Compound & Space group & System & Functional & Result \\
\hline
CaNi$_5$Al$_7$ & Imm2 & neutral Ca$_{Al}$ defect (next to 5 Al, 2 Ca and 5 Ni), supercell of 26 atoms & PBEsol & density of states within about 0.4 eV of the Fermi level 0.486 states/eV per atom \\
fluorite-type PtSn$_2$ & Fm-3m & substitutional vanadium impurity at the Sn site, 1-in-16 replacement & PBEsol+SOC & density of states within about 0.4 eV of the Fermi level 0.442 states/eV per atom; net spin moment of the cell 2.032 μB; largest spin moment on one atom 2.021 μB; largest orbital moment on one atom, in size 0.028 μB \\
Hf3Ti2N5 & I4/mmm & - & GAM & density of states within about 0.4 eV of the Fermi level 0.411 states/eV per atom \\
WCrB & Immm & neutral v$_{W}$ defect, supercell of 30 atoms & N12 & density of states within about 0.4 eV of the Fermi level 0.576 states/eV per atom \\